The reaction O-H* + HfCl4 → O-HfCl3* + HCl at a full inhibitor layer of 1,3-diisopropylimidazol-2-ylidene (bound by IiPr + H* → C9H17N2*; 0.7 per nm²) on OH-terminated amorphous SiO2 (4.1 OH nm⁻²) (1.45 nm² slab cell, gas phase at 10 Pa) was studied in transition-state theory on r2SCAN+rVV10 (remark: not checked against measurements; one patch of a glass that a learned potential made; the slab has a lower form; with estimated vibrations), where its log10(r_net / s⁻¹) per site at 150 °C, competing reactions neglected equals -0.8, its log10(r_net / s⁻¹) per site at 250 °C, competing reactions neglected equals 1.9 and its log10(r_net / s⁻¹) per site at 350 °C, competing reactions neglected equals 3.5.